Calculated properties

the aqueous cleavage of the In-N bond of In(OH)2(H2O)-NHIn(OH)2(H2O) (a cluster model of InN) by water, 3 further explicit waters, in pure water, hydrolysis / ωB97M-V/SMD//B3LYP-D4 (remark: this method missed its lab check; includes the metal's uptake of water; the metal may hold too few waters; forms with a further bridge, which can be much lower, were left out) / relative Gibbs energy of the pre-reactive complex (25 °C, separated reactants as zero) -31.5 kJ mol⁻¹ / G(TS) − ΣG(isolated reactants) for In–N bond cleavage at 25 °C 27.0 kJ mol⁻¹ / ΔG of the product complex vs. separated reactants (25 °C) -28.0 kJ mol⁻¹
breaking of the Si-Si bond by HF2⁻ in aqueous solution (silicon below its native oxide modeled as the cluster Si(OSiH3)2(SiH3)-SiH3), 3 extra explicit H2O, [etchant] = 1 M, associative pathway / LC-ωPBE-D3(BJ)/SMD//B3LYP-D4 (remark: this method missed its lab check) / relative Gibbs energy of the pre-reactive complex (25 °C, separated reactants as zero) 33.8 kJ mol⁻¹ / Gibbs energy of activation Δ‡G for TS1 measured from the isolated reactants (formation of the Si-F bond, 25 °C) 46.2 kJ mol⁻¹ / ΔG of the first intermediate (adduct) vs. separated reactants at 25 °C 42.8 kJ mol⁻¹ / relative Gibbs energy of TS2 (Si-Si cleavage, 25 °C, separated reactants = 0) 78.7 kJ mol⁻¹ / Gibbs free energy of the second intermediate (bond cleaved, new group on the central atom) relative to the separated reactants at 25 °C 64.6 kJ mol⁻¹ / free energy of the third transition state (2 hydrogen transfers) relative to the isolated reactants at 25 °C 74.0 kJ mol⁻¹
reaction of HCl with GeCl(OH)2–OGeH3 (model compound for GeO2) that cleaves the Ge–O linkage in aqueous solution, extra explicit H2O: 3, etchant: 1 mol/L, preassociated, mechanism: associative / LC-ωPBE-D3(BJ)/SMD//B3LYP-D4 (remark: this method missed its lab check) / relative Gibbs energy of the pre-reactive complex (25 °C, separated reactants as zero) 12.6 kJ mol⁻¹ / Gibbs energy of activation Δ‡G for TS1 measured from the isolated reactants (formation of the Ge-Cl bond, 25 °C) 37.9 kJ mol⁻¹ / ΔG of the first intermediate (adduct) vs. separated reactants at 25 °C 27.8 kJ mol⁻¹ / G(INT2, adduct) − G(separated reactants) at 25 °C 18.1 kJ mol⁻¹ / Gibbs free energy change from the isolated reactants to transition state 3 (germanium–oxygen bond scission) at 25 °C 35.4 kJ mol⁻¹ / ΔG of the product complex vs. separated reactants (25 °C) 16.6 kJ mol⁻¹
the aqueous cleavage of the Si-Ge bond of SiH2(OH)-Ge(GeH3)3 (a cluster model of SiGe) by OH⁻, 3 further explicit waters, etchant at 1 mol/L, associative path / ωB97M-V/C-PCM//B3LYP-D4 (remark: this method missed its lab check) / relative Gibbs energy of the pre-reactive complex (25 °C, separated reactants as zero) -12.2 kJ mol⁻¹ / Gibbs energy of activation Δ‡G for TS1 measured from the isolated reactants (formation of the Si-O bond, 25 °C) 39.3 kJ mol⁻¹ / ΔG of the first intermediate (adduct) vs. separated reactants at 25 °C 7.0 kJ mol⁻¹ / G_rel(TS2) at 25 °C (Si–Ge bond rupture, isolated reactants = 0) 14.1 kJ mol⁻¹ / Gibbs free energy of the second intermediate (bond cleaved, new group on the central atom) relative to the separated reactants at 25 °C -70.2 kJ mol⁻¹ / Gibbs energy ΔG of transition state 3 (hydrogen transfer step) with respect to infinitely separated reactants at 25 °C -28.2 kJ mol⁻¹
bond-cleaving attack of water, assisted by H3PO4, on the Si–O bond of the SiON cluster model Si(NH2)3-OSiH3 in the aqueous phase, 3 extra explicit H2O, [etchant] = 1 M, associative pathway / ωB97M-V/SMD//B3LYP-D4 (remark: this method missed its lab check) / relative Gibbs energy of the pre-reactive complex (25 °C, separated reactants as zero) -8.9 kJ mol⁻¹ / Gibbs energy of activation Δ‡G for TS1 measured from the isolated reactants (formation of the Si-O bond, 25 °C) 15.4 kJ mol⁻¹ / ΔG of the first intermediate (adduct) vs. separated reactants at 25 °C -3.1 kJ mol⁻¹ / relative Gibbs energy of TS2 (hydrogen transfer, 25 °C, separated reactants as zero) 7.1 kJ mol⁻¹ / G(INT2, adduct) − G(separated reactants) at 25 °C 6.1 kJ mol⁻¹ / Gibbs free energy change for forming the third intermediate (adduct) from the isolated reactants at 25 °C -59.5 kJ mol⁻¹
aqueous cleavage of the Ti-N bond of Ti(NH2)3-NHTi(NH2)3 (a cluster model of a nitrogen-rich nitride of Ti) by H3PO4, explicit solvation by 3 further H2O, 1 mol dm⁻³ etchant, mechanism in which the metal first coordinates the new ligand / r2SCAN-D4/SMD//B3LYP-D4 (remark: this method missed its lab check; includes the metal's uptake of water; the metal may hold too few waters; forms with a further bridge, which can be much lower, were left out) / relative Gibbs energy of the pre-reactive complex (25 °C, separated reactants as zero) -378.0 kJ mol⁻¹ / ΔG of the intermediate vs. separated reactants (bond intact, new ligand other than H2O on the metal, 25 °C) -446.8 kJ mol⁻¹ / ΔG of the product complex vs. separated reactants (25 °C) -544.2 kJ mol⁻¹
the aqueous cleavage of the Ge-Si bond of Ge(GeH3)2(OH)-SiH3 (a cluster model of SiGe) by HF2⁻, 3 further explicit waters, etchant at 1 mol/L, direct path with no adduct / r2SCAN-D4/SMD//B3LYP-D4 (remark: this method missed its lab check) / relative Gibbs energy of the pre-reactive complex (25 °C, separated reactants as zero) 15.8 kJ mol⁻¹ / Gibbs free energy of the first transition state (Ge-F bond formation and Ge-Si bond cleavage) relative to the separated reactants at 25 °C 140.7 kJ mol⁻¹ / free energy at 25 °C of the bond-cleaved intermediate with a new group on the centre, relative to the isolated reactants 133.0 kJ mol⁻¹ / relative Gibbs energy of TS2 (hydrogen transfer, 25 °C, separated reactants as zero) 133.0 kJ mol⁻¹ / ΔG of the product complex vs. separated reactants (25 °C) 3.7 kJ mol⁻¹
Si-N bond breaking by H2O (HF-assisted, aqueous, Si3N4 cluster model Si(NHSiH3)3-NH2), 3 extra explicit H2O, [etchant] = 1 M, associative pathway / ωB97M-V/C-PCM//B3LYP-D4 (remark: this method missed its lab check) / relative Gibbs energy of the pre-reactive complex (25 °C, separated reactants as zero) 8.6 kJ mol⁻¹ / first transition-state free energy with respect to infinitely separated reactants (silicon–oxygen bond formation and hydrogen transfer, 25 °C) 45.8 kJ mol⁻¹ / Gibbs free energy of the intermediate (adduct) relative to the separated reactants at 25 °C 15.7 kJ mol⁻¹ / ΔG of the product complex vs. separated reactants (25 °C) -51.3 kJ mol⁻¹